Computed values

Crystal  Space group  Case  Theory  Remark  Result
monoclinic CoNiInSb  No. 4  -  WC  -  average DOS within approximately ±0.2 eV of the Fermi level 0.623 states/eV per atom
monoclinic Cs3KAg2SbAs  No. 6  -  optB86b-vdW  -  harmonic average of the effective mass of holes over crystal directions 1.677 m_e; excess enthalpy over a mechanical mixture of Pm Cs3KAg2Sb2 and Pm Cs3KAg2As2 -3.733 meV per atom
Nb8Pt  I4/mmm  -  SevenNet-l3i5 (machine-learned potential)  -  lowest optical phonon frequency at Γ (imaginary shown as negative) 68.02 cm^-1
hexagonal Sc3CuZn3Si2(10-10) slab  No. 189  t_film = 16.6 Å  r2SCAN  -  mean nearest-neighbor separation 2.573 angstrom; vertical distance between the film's topmost and bottommost nuclei 15.60 angstrom; shortest interatomic contact 2.490 angstrom
Ga7P6As  R3m  Ge substituting for Ga (site 6 of 7), 1 in 21  PET-OMat-S (machine-learned potential)  -  substitution energy E_sub 1.16 eV
tetragonal Y5PtZn4(101) slab  No. 123  t_film = 13.8 Å  r2SCAN  -  workfunction 3.44 eV
tetragonal Zr2Cu2GeSiP2  No. 115  -  vdW-DF2  -  average DOS within approximately ±0.4 eV of the Fermi level 0.168 states/eV per atom
trigonal TiSn3NbS10  No. 156  neutral S vacancy (VS) (site 8 of 10), 45-atom supercell, referenced to the pure elements  r2SCAN  doubtful: it includes the strain energy of another functional's geometry  defect formation enthalpy ΔH_f 1.95 eV
monoclinic Mn3Al9Ga  No. 12  intermediate pair  PBEsol+DMFT  -  largest persistent d-electron local moment in the paramagnet 1.030 Bohr magnetons; largest instantaneous d-shell magnetic moment 2.158 Bohr magnetons
tetragonal BaIr2B2(101) slab  No. 139  t_film = 11.1 Å  rSCAN  -  average DOS within approximately ±0.2 eV of the Fermi level 0.425 states/eV per atom
monoclinic Cr3CoTe8  No. 12  free-standing 2D crystal, 1 monolayer  HSE12s  -  workfunction 5.83 eV
orthorhombic InGa5P4As2  No. 21  -  LDA  -  calculated widest gap in the density of states around E_F 0.748 eV; calculated E_LUMO − E_HOMO 0.748 eV